First-principles data

compound  symmetry  case  method  remark  result
a single Ir adatom at a B step (with a triangular microfacet), with Al in every second site of its edge, of Ir(111)  -  -  transition-state theory on r2SCAN+rVV10  this method missed its lab check on barriers; the adatom is metastable, as it's lower once it enters or rearranges the surface; the added element's arrangement is assumed  hopping rate per path along the step edge, at its foot, at 25 °C 0.0031 s⁻¹; hopping rate per path along the step edge, at its foot, at 100 °C 2.8 s⁻¹; hopping rate per path along the step edge, at its foot, at 250 °C 6400 s⁻¹; hopping rate per path along the step edge, at its foot, at 400 °C 470000 s⁻¹
a free-standing (-111) film of 6 cation layers cut from monoclinic (P21/c) HfO2  -  bare, doped with 2 Nd for Hf and 1 O vacancy per 44 Å² cell, dopants in the second cation layer  r2SCAN on r2SCAN+rVV10 geometries  not checked against measurements  solution energy (taking up hexagonal Nd2O3 and giving off monoclinic HfO2) 0.655 eV per Nd; doping-induced change in the vacuum level difference (dopant-side surface minus opposite surface) 0.08 eV
amorphous InGaZnO₄ with 6.9×10¹⁴ OH/cm²  -  reaction O-H* + Si(OEt)4 → O-Si(OEt)3* + EtOH (first ligand exchange), periodic surface cell, 1.16 nm²  r2SCAN+rVV10  one patch of a glass that a learned potential made  ΔZPE of the transition state relative to the separated reactants -0.08 eV; ZPE contribution to the overall reaction energy, with reactants and products both at infinite separation 0.01 eV
TiN(100) (bare) versus OH-terminated a-SiO₂ at 4.1 per nm²  -  initial uptake of tricarbonyl(cycloheptatriene)molybdenum after the inhibitor butanal (100 Pa; a full layer wherever it stays), precursor pressure of 10 Pa  transition-state theory on r2SCAN+rVV10 (no better than guessing on published processes)  this method missed its lab check on sticking probabilities; first steps on ideal surfaces, not a film's selectivity; one patch of a glass that a learned potential made; the slab has a lower form; this approach missed its lab check on selectivity; uptake on SiO2 may be too low; uptake on TiN(100) may be too low  log10 of the uptake rate ratio, TiN(100) versus SiO₂, 150 °C -29.5
ligand redistribution NbF₅(g) + SiH(CH₃)₃(g) → NbHF₄(g) + SiF(CH₃)₃(g)  -  -  transition-state theory with Eckart tunneling on ωB97M-V//ωB97X-D3(BJ)  not checked against measurements  log10(k∞/cm³ molecule⁻¹ s⁻¹) at 100 °C -21.7; log10(k∞/cm³ molecule⁻¹ s⁻¹) at 200 °C -20.2; log10(k∞/cm³ molecule⁻¹ s⁻¹) at 300 °C -19.2; log10(k∞/cm³ molecule⁻¹ s⁻¹) at 400 °C -18.5
α-cristobalite SiO₂ (101) with silanol number αOH = 4.9 nm⁻² (single silanols)  -  surface O atom (bonded to H and Si, and to Ge of the adsorbate; donating an H bond to O; level with the adsorbate-free surface's top heavy atom) beside intact adsorbed GeF4, surface coverage 0.61 nm⁻²  r2SCAN on r2SCAN+rVV10 geometries  at best metastable, as a reacted form is lower  Bader charge on O in the ground state -1.46 e; atoms-in-molecules (AIM) charge on O with the core vacancy present and its charge counted -0.91 e
a-InGaZnO (In:Ga:Zn = 1:3:2)  -  O atom (bonded to 1 In and 2 Ga; 2.78 Å from the defect) at an O vacancy holding one H (charge -1; as H on metal; the missing O was bonded to 1 In, 1 Ga and 2 Zn; nearest metals Ga at 1.5 Å, Zn at 1.9 Å, Zn at 2.6 Å, In at 2.7 Å and Ga at 3.6 Å)  DFT-r2SCAN  not checked against measurements; a learned potential made the glass; it may ionize in a larger cell; metals trap two of the electrons, and in HSE06 such forms are almost never as stable as charge +1; without the cell's charged background, about 0.2 eV higher per unit of positive charge; with the core hole its sign may differ  O 1s BE shift (initial state only) vs. mean O BE of the defect-free film -0.82 eV; initial-state ΔBE(O 1s) vs. the same atom without the defect -0.84 eV
C on O's site in a stack of amorphous Al₂O₃ between TaN(001) electrodes with 4.8 more O per nm²  -  2.1 Å from the outermost atomic plane of the electrode at interface 1, coordinated by 2 Al and 1 Ta, 8.0×10¹³ cm⁻²  LAK  one site in one model; not checked against measurements  ΔEf at the electrode Fermi energy (reference states: graphite, O₂ molecule) 6.76 eV
an isolated pair of neutral Na and Hf atoms  -  lowest electronic state found, relative to the separate atoms  scalar-relativistic MP2  not checked against measurements; lacks spin-orbit coupling, which matters here  pair potential V(r) at r = 1.5 Å 13.36 eV; pair potential V(r) at r = 1.6 Å 9.501 eV; pair potential V(r) at r = 1.8 Å 5.179 eV; pair potential V(r) at r = 2 Å 3.062 eV; pair potential V(r) at r = 2.2 Å 1.754 eV; pair potential V(r) at r = 2.8 Å 0.040 eV
AlRu  Pm3̄m, no. 221  isolated [111] wire in vacuum, 0.96 nm in diameter,, wire stoichiometry Al₁₄Ru₁₄, 28-atom 1D unit cell, axial current, 300 K, resolved by projection on spheres around the atoms  DFT-r2SCAN  magnetic here, unlike the bulk, perhaps spuriously; functionals differ widely on its moments  proportion of the total ballistic conductance G_bal on atoms with reduced coordination 81.0 %
otherwise H-covered Si(001)-2×1  -  band of the rock of SiH3 bonded to Ge (2 modes per cell) at the reacting site after the step SiH3CH3(g) → SiH3* + CH3* (at neighbouring atoms of two dimers in one row (bare Ge and bare Ge)), 2.4 nm² cell  rev-vdW-DF2  the product may have lower forms  intensity-weighted average harmonic wavenumber 489 cm⁻¹
gaseous PH2(OH)  -  name: hydroxyphosphine  CCSD(T)//ωB97X-D3(BJ)  not checked against measurements  vertical ionization energy 10.03 eV; adiabatic IE 9.20 eV
COH adsorbed on Si-terminated Mo5Si3(110)  -  -  r2SCAN+rVV10//rev-vdW-DF2  the same calculation in rev-vdW-DF2 missed its lab check  formation energy referenced to gas-phase CH₄, H₂O and H₂ 1.58 eV
gaseous SiH(OSiH3)  -  name: hydrido(siloxo)silicon  CCSD(T)//ωB97X-D3(BJ)  not checked against measurements  vertical ionization energy 9.05 eV; adiabatic IE 8.42 eV; E(neutral) − E(anion) with both at the neutral equilibrium geometry 0.40 eV; electron affinity (adiabatic) 0.67 eV; vertical detachment energy of the anion 0.90 eV
gas-phase insertion reaction of SiCl₂ with IrF₆ giving Ir(SiCl₂F)F₅  -  -  ωB97X-D3(BJ)  a species has a lower, rearranged form  internuclear distance R(Ir-F) of the ruptured bond in the reaction product 3.19 Å; Mayer bond order of the broken Ir-F bond in the product 0.02; length of the newly formed Ir–Si bond in the product 2.46 Å; Ir-Si Mayer BO (bond formed, product) 0.75; length of the newly formed Si–F bond in the product 1.58 Å; Si-F Mayer BO (bond formed, product) 1.20
SiBCN glass (H atomic fraction 8%, model stoichiometry Si₂₈B₂₄N₅₄C₈H₁₀)  -  reaction Si-C + NH3 → Si-NH2 + H-C of one molecule with one Si-C bond, TS at a single typical site (before reaction: bond length 1.82 Å, Si under attack with 3 N and 1 C neighbors, departing C with 2 B and 2 Si at 104°, 111° and 119° to the bond)  r2SCAN+rVV10  the glass is a bond-switching model; other bonds change too  imaginary normal-mode frequency with the remainder of the glass matrix immobilized 791 cm⁻¹; distance of the departing carbon atom from the attacked silicon atom 2.03 Å; Si(attacked)–N(molecule) distance 2.03 Å; N(molecule)–H(transferred) distance 1.24 Å; C(leaving)–H(transferred) distance 1.27 Å
monoclinic HfO₂  -  Fᵢ-Hᵢ pair, -1 charge state, S = 1/2, symmetry close to C1  PBEsol on HSE06 geometries  this charge is never the stable one  combined contribution of all fluorine atoms to the net spin magnetisation 0.00 electrons; combined contribution of all hydrogen atoms to the net spin magnetisation 0.01 electrons; combined contribution of all hafnium atoms to the net spin magnetisation 0.64 electrons; combined contribution of all oxygen atoms to the net spin magnetisation 0.35 electrons
free pair of neutral lithium and tantalum atoms  -  lowest-lying state found, measured from the free-atom dissociation limit  scalar-relativistic Hartree-Fock  not checked against measurements  pair potential V(r) at r = 0.125 Å 9207.2 eV; pair potential V(r) at r = 0.15 Å 6573.3 eV; pair potential V(r) at r = 0.2 Å 3633.4 eV; pair potential V(r) at r = 0.25 Å 2197.6 eV; pair potential V(r) at r = 0.3 Å 1430.4 eV; pair potential V(r) at r = 0.35 Å 978.5 eV
a-InGaZnO (In:Ga:Zn = 5:1:3)  -  In atom (bonded to 5 O at 2.02 to 2.28 Å), defect-free, melt-quenched sample 4  DFT-r2SCAN  such values missed their lab check, which had only other elements; a learned potential made the glass  quadrupole coupling constant C_Q of ¹¹⁵In -165 MHz; EFG asymmetry parameter η 0.82
ZnO  -  As_O  DFT-r2SCAN  -  shortest As–Zn bond length, q = -1 2.25 Å; displacement of As from the lattice site in charge state -1 0.06 Å
perovskite CdZrO3  -  stress-free, space group R3c, pseudocubic axes a ≤ b ≤ c  DFT-PBEsol  not checked against measurements  average polar displacement of Zr along a 0.104 Å; average Zr polar off-centering along b 0.104 Å; site-averaged Zr polar displacement δc 0.104 Å; formal-charge ionic polarization 45.2 μC/cm2
gas-phase insertion reaction of SiF₂ with WCl₅ giving W(SiClF₂)Cl₄  -  -  ωB97X-D3(BJ)  -  d(W-Cl) for the reacting bond of reactant 1 2.30 Å; Mayer bond order of the first reactant's reacting tungsten–chlorine bond 1.10; q(W) (Hirshfeld, reactant 1) 0.51 e
pseudomorphic Rh/Pd(110)  -  -  r2SCAN+rVV10  this method missed its lab check on wetting; the program warned about an electronic state; the slab's magnetism may be an artefact  formation energy per atom of monolayer 1 relative to the unstrained bulk metal (negative = wetting) 0.53 eV; areal energy cost of depositing the first monolayer from the bulk metal (negative if favorable) 0.80 J/m²; mean adatom binding energy in the first ML, gas-phase atom reference (positive = bound) 5.25 eV
wurtzite GaN with In on 16.7% of the cation sites  -  (0001) film at -2% biaxial strain, one quasi-random Ga40In8N48 cell, single domain  DFT-PBEsol  the same calculation in r2SCAN+rVV10 missed its lab check  piezoelectric modulus d33,f of a laterally clamped film along the surface normal 1.59 pm/V
a-InGaZnO (In:Ga:Zn = 2:1:1)  -  H atom (neighbours In at 1.74 Å (which has 4 O); nearest O at 2.84 and 2.90 Å) at an O vacancy holding one H (charge +1; as H on metal; the missing O was bonded to 1 In and 2 Ga; nearest metals In at 1.9 Å, Ga at 2.4 Å, Ga at 2.7 Å, Zn at 3.2 Å and Zn at 3.3 Å)  DFT-r2SCAN  such values missed their lab check, which had only other elements; a learned potential made the glass  C_Q (e²qQ/h) of ²H 0.064 MHz; EFG asymmetry parameter η 0.10
amorphous Si₃N₄, surface groups: 4.3 NH₂/nm² + 4.3 NH/nm²  -  reaction C2F3O2* + H2 → CF3COOH + H* at a full inhibitor layer of CF3COOH (bound by CF3COOH + NH2* → C2O2F3* + NH3; 3.4 per nm²), simulation cell cross-section 1.16 nm²  optB88-vdW//r2SCAN+rVV10  r2SCAN+rVV10 missed its lab check on layers' densities and losses; its edge-sharing tetrahedra may be unusually reactive; one patch of a glass that a learned potential made; the slab has a lower form  ΔE‡ (from the adsorbed state) 2.00 eV; ETS − E(separated reactants) 1.85 eV; energy of the adsorbed products relative to the separated reactants 0.22 eV; ΔEr for non-interacting reactants going to non-interacting products 1.16 eV; E_des of the gaseous product 0.94 eV
a-InGaZnO (In:Ga:Zn = 3:1:1)  -  O atom (bonded to 3 In and 1 Ga; 2.88 Å from the defect) at an O vacancy holding one H (charge -1; as H on metal; the missing O was bonded to 2 In and 2 Zn; nearest metals Ga at 1.6 Å, In at 1.6 Å, Zn at 2.1 Å, Ga at 3.2 Å and Zn at 3.4 Å)  DFT-r2SCAN  such values missed their lab check; a learned potential made the glass; it may ionize in a larger cell; metals trap two of the electrons, and in HSE06 such forms are almost never as stable as charge +1  nuclear quadrupole coupling constant C_Q of ¹⁷O -1.83 MHz; EFG asymmetry parameter η 0.75
C  Fd3̄m, no. 227  V_C-Hᵢ pair, charge 0, spin 3/2, about C3v symmetry, nucleus: C with 4 C at 1.53 to 1.55 Å, 2.39 Å from the atom with the most spin, mean of 9 alike  DD-PBE0 on HSE06 geometries  a state with opposed spins is lower; not HSE06's ground state  ¹³C isotropic hyperfine parameter a_iso 11.7 MHz; dipolar part of the ¹³C hyperfine interaction, (A∥ − A_iso)/2 1.92 MHz; integrated spin magnetization in the atom's Voronoi volume 0.043 electrons
clean Co(0001)  -  reaction C4H9S* + H2O → BuSH + OH* at a full inhibitor layer of butanethiol (bound by BuSH → C4H9S* + ½ H2; 6.1 per nm²), simulation cell cross-section 1.47 nm²  rev-vdW-DF2//r2SCAN+rVV10  r2SCAN+rVV10 missed its lab check on layers' densities and losses; a higher saddle may lie on the way  ETS − E(separated reactants) 1.29 eV; greatest barrier out of a local minimum on the reaction path 0.87 eV
Cu(hfac)2 adsorbed on Al-terminated θ-CuAl2(001) precovered with 15.9 Al per nm²  -  1.83 nm² cell, hfac: hexafluoroacetylacetonate  rev-vdW-DF2  this method missed its lab check on clean surfaces; it may split as it lands  ΔE_ads (negative for stable adsorption) -4.62 eV
hydrogenated amorphous silicon carbonitride (SiCN:H) with 39% H (modelled as Si36N22C28H54)  -  reaction Si-N + H2S → Si-SH + H-N of one molecule with one Si-N bond, at one 1.75 Å bond picked as typical, with the attacked Si bonded to 1 N and 3 C, and the leaving N to 3 Si at angles of 119° and 143° to the bond, with the molecule beside it, before it reacts  r2SCAN+rVV10  the glass is a bond-switching model  Bader atomic charge Q of the attacked silicon centre 2.79 e; Bader charge of the leaving nitrogen -2.32 e; atoms-in-molecules (AIM) net charge of the molecule's sulfur -0.06 e; partial charge (Bader) on the transferred H 0.06 e
rock salt TaN  -  cell and coordinates from the r²SCAN meta-GGA  r2SCAN + spin-orbit coupling + Boltzmann transport with a constant mean free path  the same calculation in r2SCAN missed its lab check; the lattice has imaginary phonons at 295 K in one or more functionals  Hall carrier concentration nH at 295 K (from the magnitude of the mean RH) 15.7 ×10²² cm⁻³; Hall mobility per nanometre of carrier mean free path (T = 295 K) 0.810 cm²/Vs